DFT results

[r2SCAN] Rb3Mn2OsH9 (R-3m): magnetization μ_0M (r2SCAN) = 0.00 T